DFT results

formula & system & method & remark & result \\
\hline
amorphous In-Ga oxide (In:Ga = 1:2) & O atom (bonded to 3 Ga; 3.66 Å from the defect) (the higher in coupling of 2 such) at interstitial H (charge -1; as a hydroxyl; nearest metals Ga at 2.4 Å, Ga at 2.4 Å, Ga at 2.5 Å, Ga at 2.7 Å and In at 2.9 Å) & LAK on r²SCAN geometries & such values missed their lab check; a learned potential made the glass; metals trap two of the electrons, and in HSE06 such forms are almost never as stable as charge +1; includes a lasting rearrangement of the glass & NQCC C_Q for ¹⁷O 5.38 MHz \\
a-GaZnO (Ga:Zn = 1:1) & O atom (bonded to 2 Ga and 1 Zn; 3.65 Å from the defect) at interstitial H (charge -1; as H on metal; nearest metals Ga at 1.5 Å, Zn at 2.1 Å, Ga at 2.7 Å, Zn at 2.9 Å and Ga at 3.1 Å) & DFT (r2SCAN) & such values missed their lab check; a learned potential made the glass; usually not the lowest form at this charge & NQCC C_Q for ¹⁷O 5.27 MHz; electric field gradient asymmetry parameter 0.13 \\
amorphous phase of In-Ga-Zn-O with 1:4:1 cation stoichiometry & O atom (bonded to 3 Ga; 2.83 Å from the defect) at an O vacancy holding one H (charge +1; as H on metal; the missing O was bonded to 1 In, 2 Ga and 1 Zn; nearest metals Ga at 1.8 Å, Zn at 2.1 Å, Ga at 2.3 Å, In at 2.4 Å and Ga at 3.5 Å) & HSE06 on r²SCAN geometries & such values missed their lab check; a learned potential made the glass & NQCC C_Q for ¹⁷O 5.12 MHz \\
a-GaZnO (Ga:Zn = 2:1) & O atom (bonded to 1 Ga and 3 Zn at 1.88 to 2.47 Å), melt-quench model no. 3, without defects & HSE06 on r²SCAN geometries & such values missed their lab check; a learned potential made the glass & NQCC C_Q for ¹⁷O 3.46 MHz \\
amorphous In-Ga-Zn oxide (In:Ga:Zn = 1:3:2) & O atom (neighbours Ga at 1.82 Å (which has 4 O), Ga at 1.88 Å (4 O), Zn at 1.96 Å (3 O); 2.97 Å from the defect) at an O vacancy (charge 0; the missing O was bonded to 1 In and 2 Zn; nearest metals Zn at 1.8 Å, In at 1.8 Å, Zn at 1.8 Å, In at 3.4 Å and In at 3.4 Å) & HSE06 on r²SCAN geometries & such values missed their lab check; a learned potential made the glass & NQCC C_Q for ¹⁷O 6.33 MHz; electric field gradient asymmetry parameter 0.35 \\
amorphous phase of In-Ga-Zn-O with 5:1:3 cation stoichiometry & O atom (bonded to 2 In and 1 Ga; 2.85 Å from the defect) at interstitial H (charge -1; as H on metal; nearest metals In at 2.0 Å, In at 2.0 Å, Zn at 2.6 Å, Zn at 3.0 Å and Ga at 3.2 Å) & DFT (r2SCAN) & such values missed their lab check; a learned potential made the glass; usually not the lowest form at this charge; the sign means little, as η is near 1 & NQCC C_Q for ¹⁷O -2.99 MHz; electric field gradient asymmetry parameter 0.99 \\
amorphous Ga-Zn oxide (Ga:Zn = 5:1) & O atom (bonded to 2 Ga and 1 Zn; 2.80 Å from the defect) at interstitial H (charge +1; as a hydroxyl; nearest metals Ga at 2.4 Å, Ga at 2.4 Å, Ga at 2.8 Å, Ga at 3.0 Å and Ga at 3.1 Å) & DFT (r2SCAN) & such values missed their lab check; a learned potential made the glass & NQCC C_Q for ¹⁷O 6.13 MHz; electric field gradient asymmetry parameter 0.13 \\
a-InZnO (In:Zn = 1:1) & O atom (bonded to 3 In and 1 Zn; 3.42 Å from the defect) at an O vacancy with one H 4.6 Å away (charge -1; as H on metal; the missing O was bonded to 3 In and 1 Zn; the metals nearest to the vacant site are In at 1.7 Å, In at 2.3 Å, In at 2.5 Å, In at 2.5 Å and Zn at 3.5 Å) & DFT (r2SCAN) & such values missed their lab check; a learned potential made the glass; it may ionize in a larger cell; metals trap two of the electrons, and in HSE06 such forms are almost never as stable as charge +1 & NQCC C_Q for ¹⁷O -1.43 MHz; electric field gradient asymmetry parameter 0.77 \\
amorphous phase of In-Ga-Zn-O with 2:1:2 cation stoichiometry & O atom (bonded to 2 In, 1 Ga and 1 Zn; 2.82 Å from the defect) at an O vacancy (charge 0; the missing O was bonded to 1 Ga and 3 Zn; nearest metals Zn at 1.2 Å, Ga at 1.9 Å, Zn at 2.3 Å, Zn at 2.6 Å and Zn at 3.6 Å) & DFT (r2SCAN) & such values missed their lab check; a learned potential made the glass; the sign means little, as η is near 1 & NQCC C_Q for ¹⁷O 1.84 MHz; electric field gradient asymmetry parameter 0.92 \\
amorphous In-Ga-Zn oxide (In:Ga:Zn = 3:2:1) & O atom (bonded to 2 Ga and 1 Zn; 2.82 Å from the defect) at an O vacancy holding one H (charge +1; as H on metal; the missing O was bonded to 2 In, 1 Ga and 1 Zn; nearest metals Ga at 1.8 Å, Zn at 2.1 Å, In at 2.2 Å, In at 2.5 Å and In at 3.4 Å) & LAK on r²SCAN geometries & such values missed their lab check; a learned potential made the glass & NQCC C_Q for ¹⁷O 5.57 MHz \\
amorphous In-Zn oxide (In:Zn = 1:3) & O atom (bonded to 2 In and 2 Zn; 2.76 Å from the defect) at an O vacancy holding two H (charge +2; as one H on metal and a hydroxyl; the missing O was bonded to 1 In and 3 Zn; nearest metals In at 1.9 Å, Zn at 2.2 Å, Zn at 2.2 Å, Zn at 2.3 Å and In at 3.3 Å) & DFT (r2SCAN) & such values missed their lab check; a learned potential made the glass & NQCC C_Q for ¹⁷O -2.38 MHz; electric field gradient asymmetry parameter 0.69 \\
amorphous phase of In-Ga-Zn-O with 10:1:1 cation stoichiometry & O atom (bonded to 4 In at 2.07 to 2.37 Å), melt-quench model no. 5, without defects & DFT (r2SCAN) & such values missed their lab check; a learned potential made the glass & NQCC C_Q for ¹⁷O 1.99 MHz; electric field gradient asymmetry parameter 0.51 \\
amorphous phase of In-Ga-Zn-O with 1:3:6 cation stoichiometry & O atom (bonded to 1 In and 2 Ga; to 1 In, 1 Ga and 1 Zn without the defect; 1.63 Å from the defect) at an O vacancy (charge +2; the missing O was bonded to 2 Ga and 1 Zn; nearest metals Ga at 1.8 Å, Zn at 1.9 Å, Ga at 2.7 Å, In at 3.1 Å and Zn at 3.1 Å) & LAK on r²SCAN geometries & such values missed their lab check; a learned potential made the glass & NQCC C_Q for ¹⁷O 5.04 MHz \\
a-InZnO (In:Zn = 5:1) & O atom (bonded to 3 In at 2.06 to 2.18 Å), melt-quench model no. 3, without defects & DFT (r2SCAN) & such values missed their lab check; a learned potential made the glass & NQCC C_Q for ¹⁷O 5.23 MHz; electric field gradient asymmetry parameter 0.41 \\
amorphous phase of In-Ga-Zn-O with 3:1:1 cation stoichiometry & O atom (neighbours In at 2.20 Å (which has 6 O), In at 2.25 Å (6 O), In at 2.34 Å (6 O), In at 2.44 Å (4 O); 3.35 Å from the defect) at an O vacancy holding one H (charge -1; as H on metal; the missing O was bonded to 4 In; nearest metals In at 2.2 Å, In at 2.3 Å, In at 2.5 Å, In at 2.6 Å and Ga at 3.5 Å) & DFT (r2SCAN) & such values missed their lab check; a learned potential made the glass; it may ionize in a larger cell; metals trap two of the electrons, and in HSE06 such forms are almost never as stable as charge +1; the sign means little, as η is near 1 & NQCC C_Q for ¹⁷O 2.50 MHz; electric field gradient asymmetry parameter 0.82 \\
amorphous phase of In-Ga-Zn-O with 5:1:6 cation stoichiometry & O atom (bonded to 1 In, 1 Ga and 2 Zn at 1.90 to 2.28 Å), melt-quench model no. 5, without defects & DFT (r2SCAN) & such values missed their lab check; a learned potential made the glass; the sign means little, as η is near 1 & NQCC C_Q for ¹⁷O 1.88 MHz; electric field gradient asymmetry parameter 0.93 \\
amorphous In-Ga-Zn oxide (In:Ga:Zn = 1:1:2) & O atom (bonded to 1 In, 1 Ga and 1 Zn; to 1 In, 1 Ga and 2 Zn without the defect; 2.54 Å from the defect) at an O vacancy (charge 0; the missing O was bonded to 2 In, 1 Ga and 1 Zn; nearest metals Ga at 1.6 Å, In at 1.9 Å, Zn at 2.3 Å, In at 2.7 Å and Ga at 3.0 Å) & LAK on r²SCAN geometries & such values missed their lab check; a learned potential made the glass; includes a lasting rearrangement of the glass & NQCC C_Q for ¹⁷O 4.91 MHz \\
amorphous phase of In-Ga-Zn-O with 2:3:1 cation stoichiometry & O atom (bonded to 2 Ga at 1.80 to 1.86 Å), melt-quench model no. 4, without defects & HSE06 on r²SCAN geometries & such values missed their lab check; a learned potential made the glass & NQCC C_Q for ¹⁷O -5.35 MHz \\
amorphous phase of In-Ga-Zn-O with 4:1:1 cation stoichiometry & O atom (bonded to 2 In and 2 Zn; 2.94 Å from the defect) at an O vacancy (charge +2; the missing O was bonded to 3 In and 2 Zn; nearest metals In at 2.3 Å, Zn at 2.5 Å, In at 2.5 Å, Zn at 2.5 Å and In at 2.6 Å) & HSE06 on r²SCAN geometries & such values missed their lab check; a learned potential made the glass; includes a lasting rearrangement of the glass & NQCC C_Q for ¹⁷O -1.87 MHz \\
amorphous In-Zn oxide (In:Zn = 2:1) & O atom (bonded to 4 In; 2.70 Å from the defect) at an O vacancy holding one H (charge +1; as H on metal; the missing O was bonded to 3 In; nearest metals In at 2.0 Å, In at 2.3 Å, In at 3.4 Å, In at 3.6 Å and In at 3.8 Å) & HSE06 on r²SCAN geometries & such values missed their lab check; a learned potential made the glass & NQCC C_Q for ¹⁷O 1.20 MHz \\
a-InGaO (In:Ga = 2:1) & O atom (bonded to 3 In at 2.02 to 2.14 Å), melt-quench model no. 6, without defects & DFT (r2SCAN) & such values missed their lab check; a learned potential made the glass & NQCC C_Q for ¹⁷O 5.82 MHz; electric field gradient asymmetry parameter 0.39 \\
amorphous phase of In-Ga-Zn-O with 2:1:3 cation stoichiometry & O atom (bonded to 2 In, 1 Ga and 1 Zn; 2.75 Å from the defect) at interstitial H (charge -1; as H on metal; nearest metals In at 1.9 Å, In at 2.5 Å, In at 2.5 Å, Zn at 2.5 Å and Ga at 2.7 Å) & LAK on r²SCAN geometries & such values missed their lab check; a learned potential made the glass; usually not the lowest form at this charge & NQCC C_Q for ¹⁷O 2.06 MHz \\
a-InGaO (In:Ga = 3:1) & O atom (bonded to 4 In; 2.91 Å from the defect) at interstitial H (charge -1; as H on metal; nearest metals In at 1.8 Å, In at 1.9 Å, Ga at 2.8 Å, In at 3.1 Å and In at 3.4 Å) & DFT (r2SCAN) & such values missed their lab check; a learned potential made the glass; usually not the lowest form at this charge & NQCC C_Q for ¹⁷O 2.51 MHz; electric field gradient asymmetry parameter 0.36 \\
a-InZnO (In:Zn = 1:5) & O atom (bonded to 4 Zn; 3.22 Å from the defect) at interstitial H (charge -1; as a hydroxyl; nearest metals Zn at 2.4 Å, Zn at 2.5 Å, Zn at 2.7 Å, Zn at 2.8 Å and In at 2.8 Å) & HSE06 on r²SCAN geometries & such values missed their lab check; a learned potential made the glass; it may ionize in a larger cell; metals trap two of the electrons, and in HSE06 such forms are almost never as stable as charge +1; includes a lasting rearrangement of the glass & NQCC C_Q for ¹⁷O 2.75 MHz \\
amorphous InGaZnO$_{4}$ generated with a cooling rate of 3 K/ps & O atom (bonded to 3 In at 2.06 to 2.13 Å), melt-quench model no. 6, without defects & HSE06 on r²SCAN geometries & such values missed their lab check; a learned potential made the glass & NQCC C_Q for ¹⁷O 4.82 MHz \\
amorphous phase of In-Ga-Zn-O with 1:2:1 cation stoichiometry & O atom (bonded to 2 In and 1 Ga; 2.64 Å from the defect) at an O vacancy holding one H (charge +1; as H on metal; the missing O was bonded to 1 In and 2 Ga; nearest metals Ga at 1.8 Å, In at 2.3 Å, Zn at 2.8 Å, Zn at 2.8 Å and Zn at 3.1 Å) & DFT (r2SCAN) & such values missed their lab check; a learned potential made the glass & NQCC C_Q for ¹⁷O 6.09 MHz; electric field gradient asymmetry parameter 0.22 \\
a-GaZnO (Ga:Zn = 1:2) & O atom (bonded to 2 Ga and 1 Zn; 3.37 Å from the defect) at interstitial H (charge +1; as a hydroxyl; nearest metals Zn at 2.3 Å, Zn at 2.4 Å, Ga at 2.5 Å, Zn at 2.8 Å and Zn at 3.0 Å) & LAK on r²SCAN geometries & such values missed their lab check; a learned potential made the glass & NQCC C_Q for ¹⁷O 5.11 MHz \\
amorphous In-Ga oxide (In:Ga = 1:5) & O atom (bonded to 1 In and 2 Ga; 3.82 Å from the defect) at interstitial H (charge +1; as a hydroxyl; nearest metals Ga at 2.3 Å, Ga at 2.5 Å, Ga at 2.6 Å, Ga at 3.0 Å and Ga at 3.2 Å) & HSE06 on r²SCAN geometries & such values missed their lab check; a learned potential made the glass & NQCC C_Q for ¹⁷O 5.23 MHz \\
amorphous Ga$_{2}$O$_{3}$ & O atom (bonded to 3 Ga; to 2 Ga without the defect; 3.14 Å from the defect) at an O vacancy (charge 0; the missing O was bonded to 3 Ga; nearest metals Ga at 1.4 Å, Ga at 1.7 Å, Ga at 2.3 Å, Ga at 3.0 Å and Ga at 3.6 Å) & HSE06 on r²SCAN geometries & such values missed their lab check; a learned potential made the glass & NQCC C_Q for ¹⁷O 5.10 MHz \\
amorphous In$_{2}$O$_{3}$ & O atom (bonded to 4 In; 3.27 Å from the defect) at interstitial H (charge -1; as a hydroxyl; nearest metals In at 2.6 Å, In at 2.7 Å, In at 2.7 Å, In at 2.9 Å and In at 3.5 Å) & HSE06 on r²SCAN geometries & such values missed their lab check; a learned potential made the glass; it may ionize in a larger cell; metals trap two of the electrons, and in HSE06 such forms are almost never as stable as charge +1; includes a lasting rearrangement of the glass & NQCC C_Q for ¹⁷O -1.84 MHz \\